r²SCAN gives a neutral oxygen vacancy (V_{O}) (site 4 of 4) in Hf2SnSiO8 (Cmm2) (relative to the pure elements, supercell of 24 atoms) a ΔEf of 4.54 eV.

SevenNet-l3i5+D3(BJ) (machine-learned potential) gives a neutral Ti-on-Zr antisite (8-fold site) in HfZr2TiO8 (I-4) (24-atom cell, from the pure elements) a ΔEf of 2.08 eV.

PBE gives a neutral Zn vacancy (site 2 of 2) in Zn2HfSnO6 (R3) (40-atom cell, from the pure elements) a ΔEf of 5.13 eV.

PBE predicts that a neutral phosphorus vacancy (V_{P}) (next to 3 Mo and 3 Ta) in TaWMoP3 (P3m1) (relative to the pure elements, supercell of 24 atoms) (remark: doubtful: it includes the strain energy of another functional's geometry) has a ΔEf of 3.29 eV.

PBE predicts that a neutral oxygen vacancy (V_{O}) (next to 1 Pd) in Sr2PdO3 (Immm) (30-atom supercell at +3.6% equibiaxial strain parallel to (001), pure elements as reservoirs) has a ΔEf of 3.41 eV.

PBEsol gives a neutral arsenic antisite on the aluminum site (As_{Al}) (site 3 of 3) in Ga2Al3P4As (Cm) (relative to the pure elements, supercell of 30 atoms) a ΔEf of 2.62 eV.

PBEsol predicts that a neutral tellurium antisite on the selenium site (Te_{Se}) in Cd3Hg3Se2STe3 (Cm) (relative to the pure elements, supercell of 36 atoms) has a ΔEf of 0.15 eV.

LDA predicts that a neutral titanium vacancy (V_{Ti}) in ordered Hf0.5Ti0.5Se2 (P-3m1) (relative to the pure elements, supercell of 24 atoms) (remark: doubtful: it includes the strain energy of another functional's geometry) has a ΔEf of 5.77 eV.

MACE-MPA-0+D3(BJ) (machine-learned potential) predicts that a neutral aluminum vacancy (V_{Al}) (site 1 of 2) in Al4In7GaN12 (P3m1) (relative to the pure elements, supercell of 24 atoms) has a ΔEf of 8.47 eV.

PBE+D3 predicts that a neutral hydrogen interstitial (H_{i}) in InGa3Al2N6 (P3m1) (relative to the pure elements, supercell of 36 atoms) (remark: doubtful: it includes the strain energy of another functional's geometry) has a ΔEf of 1.23 eV.

r2SCAN+D3(BJ)-ATM predicts that a neutral oxygen vacancy (V_{O}) (next to 2 Ge and 1 Sn) in ordered Sn0.5Ge0.5O2 (P2/c) (relative to the pure elements, supercell of 24 atoms) (remark: doubtful: it includes the strain energy of another functional's geometry) has a ΔEf of 4.26 eV.

PBEsol gives a neutral Al interstitial in GaAl5Sb6 (P3m1) (48-atom cell, from the pure elements) (remark: doubtful: it includes the strain energy of another functional's geometry) a ΔEf of 1.66 eV.

r²SCAN gives a neutral In interstitial in In5NAs4 (Cm) (30-atom cell, from the pure elements) (remark: doubtful: a reported test of magnetic order or of stability may not show what is said of it) a ΔEf of -0.33 eV.

PBEsol gives a neutral sulfur vacancy (V_{S}) in a sheet of WHfSTe3 (relative to the pure elements, supercell of 36 atoms) a ΔEf of 3.13 eV.

LDA gives a neutral W vacancy (site 2 of 3) in W3MoS8 (Pmm2) (24-atom cell, from the pure elements) (remark: doubtful: it includes the strain energy of another functional's geometry) a ΔEf of 6.68 eV.

PBEsol+D3 gives a neutral O interstitial in AlBN2 (P3m1) (under -1.6% of biaxial strain in the (0001) plane, 36-atom cell, from the pure elements) (remark: doubtful: it includes the strain energy of another functional's geometry) a ΔEf of -0.38 eV.